DFT results

[HSE06] Mg₆AlO₈ (Fm3̄m, no. 225), neutral O vacancy (5-fold site), 60-atom cell, from the pure elements (remark: doubtful: it includes the strain energy of another functional's geometry): defect formation enthalpy ΔHf = -1.5 eV
[mBEEF] Y₄Ni₂Ru₂Ga (Cm, no. 8): electronic DOS in a window of about ±0.4 eV centered on the Fermi energy = 0.690 states/eV per atom